Simulation summary

polar orthorhombic HfO2 (space group 29) with cation-site Ba at 3.12% and compensating O vacancies on 1.56% of the O sublattice (film constrained in plane to the (001) net of the polar phase, biaxially strained by +2%, own lowest-energy orientation, alloy modeled by one Hf31BaO63 SQS) was studied in HSE06 on r²SCAN+rVV10 geometries (remark: not checked against measurements), where its energy relative to the polar orthorhombic Pca2_1 film equals -11.7 meV per formula unit.